DFT results

tetragonal RbMg4Sb3 (P4/mmm) was studied in r2SCAN+rVV10 shifted to the HSE06 gap, where its theoretical onset–gap separation (E_onset − E_gap) equals 1.08 eV, its photon energy hν at the 10 per micron onset of direct absorption equals 2.81 eV, its direct absorption coefficient at 589 nm equals 0.72 per μm and its ideal solar cell efficiency for a 0.5 μm thick absorber with direct absorption only equals 13.5 %.